Calculated properties

## HO–Si(NH)–O–Si–NH2 dimers
Quantum ESPRESSO (PBE, equivalent core) results
shift of the nitrogen 1s core level: 0.14 eV
ΔE$_{B}$(Si 2p) of the right atom: 1.63 eV